Calculated properties

monoclinic CuC$_4$N$_2$H$_4$Cl$_2$ (space group C2/m, monoclinic), 2D sheet, N = 2 layers / HISS / electron affinity: 3.78 eV
rhombohedral KS$_2$Sc(11$\bar{2}$0) (space group R$\bar{3}$m, rhombohedral), 7.6 Å thin film / GGA-PBEsol / electron affinity: 2.64 eV
Ca2ZrO4 (space group Pbam), (010) surface, 14.7 Å film / r²SCAN / electron affinity: 1.16 eV
tetragonal rubidium monouranate(1 0 0) (space group I4/mmm, tetragonal), 6.5 Å thin film / r²SCAN / electron affinity: 2.80 eV
monoclinic BaCF(0 1 0) (space group C2/m, monoclinic), 4.3 Å thin film / r²SCAN / electron affinity: 1.07 eV
monoclinic Sb$_2$Zn(0 0 1) (space group P2$_1$/c, monoclinic), 8.6 Å thin film / r²SCAN / electron affinity: 3.76 eV
trigonal Cs$_2$S$_3$TeY$_2$(11$\bar{2}$0) (space group P3m1, trigonal), 6.2 Å thin film / r²SCAN+D3(BJ) / electron affinity: 1.92 eV
CrInS$_3$, 2D sheet / LDA+U / electron affinity: 5.59 eV
rhombohedral Cd$_4$HgSe$_2$Te$_3$(0 1 0) (space group R3m, rhombohedral), 6.7 Å thin film / r²SCAN / electron affinity: 3.88 eV
rhombohedral GaO$_2$Pd(11$\bar{2}$0) (space group R$\bar{3}$m, rhombohedral), 5.9 Å thin film / HSE / electron affinity: 4.62 eV
monoclinic CuScSrTe$_3$(0 1 0) (space group P2$_1$/m, monoclinic), 6.3 Å thin film / GGA-PBEsol / electron affinity: 3.87 eV
orthorhombic Cu$_2$S$_2$SeSi(0 1 0) (space group Imm2, orthorhombic), 11.0 Å thin film / vdW-DF-cx / electron affinity: 4.04 eV
monoclinic yttrium disulfide(0 0 1) (space group P2$_1$/c, monoclinic), 11.6 Å thin film / HSE / electron affinity: 3.58 eV
InAu2SbBi2 (space group R3m), (11-20) surface, 4.7 Å film / r²SCAN / electron affinity: 4.09 eV
tetragonal FGaMoO$_4$(1 0 0) (space group P4/nmm, tetragonal), 10.2 Å thin film / HSE / electron affinity: 4.51 eV
Cd2OSe (space group Cmc21), (100) surface, 7.5 Å film / GGA-PBEsol / electron affinity: 4.65 eV